Simulation summary

| Crystal | Space group | System | Method | Mean transverse strain [%] |
|---|---|---|---|---|
| InMn2Rh3 | P4/mmm | +1.6% [001] uniaxial strain | GGA-PBEsol | -0.590 |
| omega-phase Ti | - | -0.5% [0001] uniaxial strain | r²SCAN | 0.087 |
| CoPt2Ni5 | I4/mmm | +0.75% [001] uniaxial strain | GGA-PBEsol | -0.276 |
| BaPb3 | R-3m | +0.75% uniaxial strain along [0001] | r²SCAN | -0.212 |
| LaPdAuSn2 | P4/nmm | +0.75% [110] uniaxial strain | r²SCAN | -0.258 |
| CdSiP2 chalcopyrite | - | -2.4% [110] uniaxial strain | HSE | 0.702 |
| Ru8Si | I4/mmm | +1.2% [110] uniaxial strain | r²SCAN | -0.386 |
| Cd3Be2Se4Te | R3m | +3% [0001] uniaxial strain | HSE | -0.938 |
| Ti4VGe3 | I4/mcm | +2.4% [110] uniaxial strain | r²SCAN | -0.474 |
| Rb3Cs3Cd6AsP5 | P31m | -2.25% uniaxial strain along [1-100] | HSE | 0.564 |
| Mo6Ni7 | R-3m | +1% [1-100] uniaxial strain | r²SCAN | -0.354 |
| Y5Ti3N8 | R-3m | +1.6% [1-100] uniaxial strain | r²SCAN | -0.324 |
| BiVCl6 | R-3 | -2% [0001] uniaxial strain | r²SCAN | 0.774 |
| Ruddlesden-Popper Sr2SnO4 | I4/mmm | -2% [110] uniaxial strain | HSE | 0.545 |
| CuInSn6 | R-3 | -3.6% uniaxial strain along [1-100] | r²SCAN | 2.703 |
| YHCl2 | P63/mmc | -0.5% [1-100] uniaxial strain | r²SCAN+D3(BJ) | 0.106 |